According to B3LYP-D4/C-PCM with 12 explicit outer waters, [Ta(C₉H₆NO)(OH)₄] in aqueous solution (octahedral, singlet, ligand bound by 1 phenolic O and 1 ring N; ligand, in any protonation state: 8-hydroxyquinolinate) has an average tantalum–phenolic O bond length of 2.054 angstrom, an avg. d(Ta–N_ring) of 2.350 angstrom, a mean Ta–OH bond distance of 1.951 angstrom, a number of hydrogen bonds accepted from the solute by outer-shell water molecules of 4 and a H-bond count with outer waters (solute as acceptor) of 4.